Within r2SCAN+rVV10, HNEt2 adsorbed on bare Co(0001) (molecularly adsorbed at 1.19 per nm²) is found to have a d_min(N_ads-Co_surf) of 2.13 Å, a largest change in C–N bond distance upon adsorption of 0.033 Å and a largest change in C–H bond distance upon adsorption of -0.013 Å.
Me-amd adsorbed on Si-terminated CoSi2(111) (Me-amd: N,N'-dimethylacetamidinate) was studied in rev-vdW-DF2, where its d_min(N–Co), adsorbate N to surface Co equals 2.02 Å, its d_min(N–Si), adsorbate N to surface Si equals 1.81 Å, its largest C-N bond length inside the adsorbate equals 1.47 Å and its carbon–carbon bond length in the adsorbate equals 1.50 Å.